single Ru atom on free-standing monolayer 1H-WSe2 with one Se of the top layer substituted by O / rev-vdW-DF2 on r2SCAN+rVV10 geometries (remark: not checked against measurements; a trap on the path costs more to leave; assumes that the spin changes freely) / Eb(top→bottom) through the sheet, referenced to the landing site 1.08 eV / Eb(bottom→top) through the sheet, referenced to the landing site 1.28 eV
free-standing defect-free H-phase WSe2 monolayer with one Cu adatom, at 2% biaxial tensile strain / HSE06+rVV10 on r2SCAN+rVV10 geometries (remark: not checked against measurements) / ΔE‡ for passage through the sheet, relative to the landing site 1.66 eV